Simulation summary

moncheite (platinum ditelluride), niobium at the platinum position, x_Nb = 16.7%
functional: HSE06
electronic DOS in a window of about ±0.4 eV centered on the Fermi energy: 0.249 states/eV per atom

tetragonal HfPd2Au (P4/mmm), neutral palladium on the hafnium site, 32-atom simulation cell
functional: PBEsol
electronic DOS in a window of about ±0.4 eV centered on the Fermi energy: 0.334 states/eV per atom

tetragonal Ni4ZnAl3 (P4/mmm), lead at the aluminum position (site 1 of 2), 1 of 12 replaced
functional: PBEsol
electronic DOS in a window of about ±0.4 eV centered on the Fermi energy: 0.455 states/eV per atom

orthorhombic La2Cu5PdNi4 (Cmmm)
functional: PBEsol
electronic DOS in a window of about ±0.4 eV centered on the Fermi energy: 0.520 states/eV per atom
energy of mixing ΔE_mix (reference states: LaPd3Ni2 and LaCu3Ni2, both in space group P6/mmm): -22.68 meV atom⁻¹

cubic CaRh3O4 (Pm-3n), neutral rhodium vacancy, 32-atom simulation cell
functional: HISS
remark: doubtful: the average over energy may be far from the value at the Fermi level itself, and can even change the other way
electronic DOS in a window of about ±0.4 eV centered on the Fermi energy: 0.395 states/eV per atom

cubic CrNi3Te4 (P-43m), neutral nickel on the chromium site, 32-atom simulation cell
functional: r²SCAN
electronic DOS in a window of about ±0.4 eV centered on the Fermi energy: 0.729 states/eV per atom
spin polarisation of the electronic states near the Fermi level: 7.12 %
net magnetic moment of the simulation cell (spin only): 4.246 μB
maximum local spin moment: 2.905 μB

monoclinic Zr2InN (P2_1/m), phosphorus at the nitrogen position, 1 of 8 replaced
functional: HSE06
electronic DOS in a window of about ±0.4 eV centered on the Fermi energy: 0.425 states/eV per atom

CaTi2O4 (Cmcm), Pb substituting for Ti, 1 in 12
functional: PBEsol
electronic DOS in a window of about ±0.4 eV centered on the Fermi energy: 0.416 states/eV per atom

Co2Pt5Ni5 (C2/m)
functional: r²SCAN
electronic DOS in a window of about ±0.4 eV centered on the Fermi energy: 0.956 states/eV per atom
spin polarisation of the electronic states near the Fermi level: -62.88 %
maximum local spin moment: 2.155 μB

tetragonal HfAgGe2 (P4/nmm), aluminum at the germanium position (next to 4 Ge and 4 Hf), 1 of 16 replaced
functional: r²SCAN
electronic DOS in a window of about ±0.4 eV centered on the Fermi energy: 0.386 states/eV per atom

hexagonal Ti3SiGe2 (P6_3/mmc), tantalum at the titanium position (next to 6 Ge), 1 of 18 replaced
functional: PBEsol
electronic DOS in a window of about ±0.4 eV centered on the Fermi energy: 0.432 states/eV per atom

orthorhombic Co2NiCuAl4 (Amm2), neutral copper on the nickel site, 32-atom simulation cell
functional: HISS
electronic DOS in a window of about ±0.4 eV centered on the Fermi energy: 0.253 states/eV per atom

SrMg8Ir4 (I4/mmm)
functional: r²SCAN
electronic DOS in a window of about ±0.4 eV centered on the Fermi energy: 0.647 states/eV per atom

tetragonal FeAlGe (P4_2/mmc), nickel at the iron position, 1 of 8 replaced
functional: r²SCAN+rVV10
electronic DOS in a window of about ±0.4 eV centered on the Fermi energy: 0.557 states/eV per atom

hexagonal UCo4B (P6/mmm), sulfur at the boron position, x_S = 25%
functional: PBEsol
remark: doubtful
electronic DOS in a window of about ±0.4 eV centered on the Fermi energy: 1.303 states/eV per atom
spin polarisation of the electronic states near the Fermi level: -37.04 %
net magnetic moment of the simulation cell (spin only): 2.266 μB
maximum local spin moment: 1.146 μB

antiperovskite Sc3InN (Pm-3m), Sn substituting for In, 1 in 7
functional: r²SCAN+SOC
electronic DOS in a window of about ±0.4 eV centered on the Fermi energy: 0.477 states/eV per atom

tetragonal HfZrAg (P4/nmm), zinc at the silver position, 1 of 8 replaced
functional: HSE06
electronic DOS in a window of about ±0.4 eV centered on the Fermi energy: 0.741 states/eV per atom

rock-salt GaTe (Fm-3m), Br substituting for Te, 1 in 27
functional: PBEsol
remark: doubtful
electronic DOS in a window of about ±0.4 eV centered on the Fermi energy: 0.460 states/eV per atom

CrAl7 (Fm-3m)
functional: HISS
electronic DOS in a window of about ±0.4 eV centered on the Fermi energy: 0.283 states/eV per atom
spin polarisation of the electronic states near the Fermi level: 5.74 %
maximum local spin moment: 3.891 μB

orthorhombic Pt6AuCu5 (Immm)
functional: PBEsol
electronic DOS in a window of about ±0.4 eV centered on the Fermi energy: 1.042 states/eV per atom

hexagonal BaAuGe (P6_3/mmc)
functional: HSE06
electronic DOS in a window of about ±0.4 eV centered on the Fermi energy: 0.644 states/eV per atom

LaRh2Si2N (I4/mmm), O substituting for N, 1 in 5
functional: r²SCAN
electronic DOS in a window of about ±0.4 eV centered on the Fermi energy: 0.363 states/eV per atom

Ti2Co8CuNi (P-4m2)
functional: PBEsol
electronic DOS in a window of about ±0.4 eV centered on the Fermi energy: 1.290 states/eV per atom
spin polarisation of the electronic states near the Fermi level: -55.96 %
maximum local spin moment: 1.258 μB
energy of mixing ΔE_mix (reference states: TiCo4Cu and TiCo4Ni, both in space group F-43m): -0.378 meV atom⁻¹

orthorhombic SrCu2O3 (Cmmm), carbon at the oxygen position (6-fold site), x_C = 8.33%
functional: r²SCAN+rVV10
electronic DOS in a window of about ±0.4 eV centered on the Fermi energy: 0.416 states/eV per atom

φ-AgIn2 (I4/mcm), nickel at the silver position, 1 of 8 replaced
functional: PBEsol
electronic DOS in a window of about ±0.4 eV centered on the Fermi energy: 0.388 states/eV per atom

monoclinic Sn3AsTe2 (C2/m)
functional: HSE06
electronic DOS in a window of about ±0.4 eV centered on the Fermi energy: 0.373 states/eV per atom

orthorhombic La2Ni2Ga (Cmmm), neutral nickel vacancy, 30-atom simulation cell
functional: r²SCAN+rVV10
electronic DOS in a window of about ±0.4 eV centered on the Fermi energy: 0.753 states/eV per atom

tetragonal Sc2RuZn4 (P4/nmm), copper at the zinc position, 1 of 16 replaced
functional: r²SCAN
electronic DOS in a window of about ±0.4 eV centered on the Fermi energy: 0.374 states/eV per atom

β-tungsten diphosphide, carbon at the phosphorus position (5-fold site), x_C = 12.5%
functional: PBEsol
electronic DOS in a window of about ±0.4 eV centered on the Fermi energy: 0.249 states/eV per atom

tetragonal TaIrCo6 (P4/mmm), indium at the iridium position, 1 of 4 replaced
functional: PBEsol
electronic DOS in a window of about ±0.4 eV centered on the Fermi energy: 1.386 states/eV per atom
spin polarisation of the electronic states near the Fermi level: 1.26 %
net magnetic moment of the simulation cell (spin only): 9.206 μB
maximum local spin moment: 0.767 μB

trigonal Hf2NbMn8Al (P3m1), neutral aluminum on the manganese site (next to 6 Mn), 36-atom simulation cell
functional: r²SCAN
remark: doubtful
electronic DOS in a window of about ±0.4 eV centered on the Fermi energy: 0.879 states/eV per atom
spin polarisation of the electronic states near the Fermi level: -8.95 %
net magnetic moment of the simulation cell (spin only): 0.674 μB
maximum local spin moment: 2.608 μB

trigonal Ba3Zr2TaO9 (P-3m1), nitrogen at the oxygen position (next to 2 Zr), 1 of 18 replaced
functional: v2-sregTM
electronic DOS in a window of about ±0.4 eV centered on the Fermi energy: 0.150 states/eV per atom